Computed values

Task: estimate the r2SCAN+rVV10 result for the clean Au(100) surface after uptake of 5.9 F atoms/nm² (A = 1.34 nm² per surface cell) (remark: from a provisional projection).
Answer: mean ICOHP per F–Au bond, added F with 2 Au neighbours -1.42 eV and average covalent bond order ICOBI between F and Au for newly added F bonded to 2 Au 0.19